DFT results

Calculations on AlMnPtTi (F4̄3m, #216) with MACE-MPA-0 (machine-learned potential) yield an arithmetic mean of the Voigt and Reuss shear moduli of 67.06 GPa, an E_VRH of 175.7 GPa, an elastic stiffness coefficient c11 of 198.3 GPa, an elastic stiffness coefficient c12 of 132.4 GPa, an elastic stiffness coefficient c44 of 107.6 GPa and a Poisson's ratio (Voigt–Reuss–Hill average) of 0.310.
Calculations on Br₂Cl₄Rb₂Ti (I4/mmm, #139) with r2SCAN+D3(BJ)-ATM yield a ΔEf of -2.08 eV atom⁻¹.
With BEEF-vdW, we obtain for a (001)-oriented surface of europium(II) hydride (Pnma, #62) (film thickness 10.4 Å) (remark: doubtful: it includes the strain energy of another functional's geometry) a surface energy γ of 0.75 J/m^2.
With r2SCAN, we obtain for V_O× in C₂K₂MgO₆ (R3̄m, #166) (33-atom supercell, referenced to the pure elements) (remark: doubtful: it includes the strain energy of another functional's geometry) a ΔEf of 5.10 eV.
With r2SCAN, we obtain for Fe substituting for Si (site 2 of 4) in Sn4Si4C5Ge3 (P1) (1 in 8) a mean density of states in a window of roughly ±0.4 eV centred on EF of 0.121 states/eV per atom, a spin polarization ratio near the Fermi energy of 6.74 % and a maximum atom-resolved spin moment of 2.247 μ_B.
With PBEsol, we obtain for a (101̄0)-oriented surface of CuFe₂Rh₃ (P3̄m1, #164) (film thickness 10.8 Å) (remark: doubtful: the cell's symmetry or starting geometry may have kept it from a lower structure) a maximum atom-resolved spin moment of 3.202 μ_B.
Calculations on Cu₂FePd₈ (C2/m, #12) with r2SCAN yield an atomic volume of 14.2 Å³ per atom.
With HSE06, we obtain for O_N in Hf₅N₂Zr₂ (C2/m, #12) (1 of 8 replaced) (remark: doubtful: it includes the strain energy of another functional's geometry) a substitutional energy of -1.57 eV.